Computed values

In the lab, GdVO4 (I41/amd) shows a Néel temperature of 2.49 K. GdVO4 in I41/amd (transition: Néel) was studied in r²SCAN+U linear response, Monte Carlo, where its Néel temperature by linear response equals 2.0 K.